Computed values

r2SCAN predicts that La8RuSn2 (space group C2/m) has a NN La–Ru separation of 2.67 angstrom, a d<sub>NN</sub>(La–La) of 3.12 angstrom and a NN La–Sn separation of 3.43 angstrom.
r2SCAN gives Ag<sub>4</sub>In<sub>3</sub>Sn (space group Pmm2) a d<sub>NN</sub>(Ag–Ag) of 2.83 angstrom, a NN Ag–In separation of 2.83 angstrom and a NN Ag–Sn separation of 2.85 angstrom.
r²SCAN+rVV10 predicts that C<sub>10</sub>H<sub>16</sub>BrN<sub>2</sub>O<sub>2</sub>S<sub>4</sub>Sb (space group P-1) has a NN H–C separation of 1.09 angstrom, a NN N–C separation of 1.32 angstrom, a NN C–O separation of 1.42 angstrom, a NN C–S separation of 1.70 angstrom, a NN Sb–S separation of 2.49 angstrom and a NN H–Br separation of 2.82 angstrom.
r2SCAN gives Cu<sub>5</sub>Pt<sub>5</sub>Y<sub>2</sub> (space group Pmmm) a d<sub>NN</sub>(Cu–Cu) of 2.44 angstrom, a NN Pt–Cu separation of 2.53 angstrom and a NN Y–Cu separation of 2.94 angstrom.
r2SCAN gives Co<sub>3</sub>Si<sub>2</sub>Y (space group Imma) a NN Co–Si separation of 2.27 angstrom and a NN Y–Co separation of 2.94 angstrom.
r2SCAN predicts that La5Ag (space group Cm) has a NN La–Ag separation of 3.20 angstrom and a d<sub>NN</sub>(La–La) of 3.58 angstrom.
r2SCAN gives FeNi<sub>3</sub>Pd<sub>6</sub> (space group P2<sub>1</sub>/m) a NN Ni–Pd separation of 2.56 angstrom and a NN Fe–Pd separation of 2.63 angstrom.
r2SCAN gives Co<sub>2</sub>MnW (space group P4/mmm) a NN Mn–Co separation of 2.55 angstrom and a NN W–Co separation of 2.55 angstrom.
r2SCAN gives Zr6AgO (space group P-1) a NN Zr–O separation of 2.21 angstrom and a NN Zr–Ag separation of 2.77 angstrom.
r²SCAN+rVV10 gives Na2AgNdI6 (space group R3) a NN Ag–I separation of 2.77 angstrom, a NN Nd–I separation of 3.05 angstrom and a NN Na–I separation of 3.08 angstrom.
r2SCAN gives AlAuTa (space group P4/nmm) a NN Au–Al separation of 2.70 angstrom and a d<sub>NN</sub>(Ta–Ta) of 2.72 angstrom.
r²SCAN+rVV10 gives CaSe<sub>4</sub>Sn<sub>2</sub> (space group Cmcm) a NN Sn–Se separation of 2.72 angstrom and a NN Ca–Se separation of 2.90 angstrom.
r²SCAN+rVV10 gives AgCl<sub>4</sub>Hg (space group P2<sub>1</sub>/c) a NN Hg–Cl separation of 2.36 angstrom and a NN Ag–Cl separation of 2.49 angstrom.
r2SCAN gives InPt<sub>8</sub>Sr<sub>3</sub> (space group R3m) a d<sub>NN</sub>(Pt–Pt) of 2.70 angstrom, a NN Sr–Pt separation of 3.13 angstrom and a NN Pt–In separation of 3.14 angstrom.
r2SCAN gives CuP<sub>4</sub> (space group P2<sub>1</sub>/c) a d<sub>NN</sub>(P–P) of 2.20 angstrom and a NN Cu–P separation of 2.39 angstrom.
r2SCAN predicts that Cu<sub>2</sub>HgSSe<sub>3</sub>Si (space group Cm) has a NN Si–S separation of 2.15 angstrom, a NN Cu–S separation of 2.27 angstrom, a NN Si–Se separation of 2.30 angstrom and a NN Hg–S separation of 2.65 angstrom.
r2SCAN predicts that Au<sub>4</sub>BaZn<sub>6</sub> (space group P-6m2) has a NN Au–Zn separation of 2.63 angstrom and a NN Ba–Au separation of 3.37 angstrom.
r2SCAN predicts that MgRh<sub>2</sub>Se<sub>4</sub> (space group Fd-3m) has a NN Rh–Se separation of 2.50 angstrom and a NN Mg–Se separation of 2.58 angstrom.
r²SCAN+rVV10 predicts that Ba11InAs9 (space group Iba2) has a d<sub>NN</sub>(As–As) of 2.49 angstrom, a NN In–As separation of 2.77 angstrom and a NN Ba–As separation of 3.13 angstrom.
r2SCAN predicts that Ba<sub>7</sub>Na<sub>3</sub>Pd<sub>2</sub> (space group Cmmm) has a NN Ba–Pd separation of 3.09 angstrom, a d<sub>NN</sub>(Na–Na) of 4.27 angstrom and a NN Na–Ba separation of 4.30 angstrom.
r2SCAN predicts that Pd<sub>7</sub>Sc<sub>3</sub> (space group C2/m) has a NN Sc–Pd separation of 2.68 angstrom.
r²SCAN+U predicts that F<sub>3</sub>O<sub>2</sub>V<sub>2</sub> (space group P-1) has a NN V–O separation of 1.75 angstrom and a NN V–F separation of 1.92 angstrom.
r2SCAN predicts that MnSi<sub>2</sub>Ti (space group Immm) has a NN Mn–Si separation of 2.30 angstrom and a NN Ti–Si separation of 2.59 angstrom.
r²SCAN+rVV10 predicts that PaRb<sub>2</sub>Se<sub>6</sub>Y<sub>2</sub> (space group C2/m) has a NN Pa–Se separation of 2.87 angstrom, a NN Y–Se separation of 2.87 angstrom and a NN Rb–Se separation of 3.43 angstrom.